First-principles data

* S2 Se1 Te1 Zn4 in I-42m: Stillinger-Weber (force field) K0 81 GPa
* Ag1 Br5 Cl1 Cs2 Ge1 in I4mm: PET-OMAD-S (machine-learned potential) K0 29 GPa
* Ba2GaAgO4 in P4/mmm, on the lattice of Ba2ScAgO4: HSE K0 62 GPa
* In2AlP2As in Cm: PET-MAD-S 1.6 (machine-learned potential) K0 66 GPa